Task: estimate the HSE06 result for V_O with added S near the a-HfO2/a-In2O3 interface (5.4 Å from interface 1 on the amorphous HfO2 side) (remark: one site in one model; a nearby site is lower; a lower state of another sort isn't counted; a lower structure may be missing; the defect moves or rebonds away from this site; includes a wider rearrangement of the stack; an unsure charge correction; its depth differs with its charge; not checked against measurements).
Answer: binding energy of S relative to a free S atom (positive if bound), Fermi level at the VBM of amorphous In2O3 11.89 eV, binding energy of S relative to a free S atom (positive if bound), Fermi level at midgap of amorphous In2O3 7.81 eV and binding energy with respect to atomic S (positive = exothermic binding) at E_F = E_C of amorphous In2O3 3.74 eV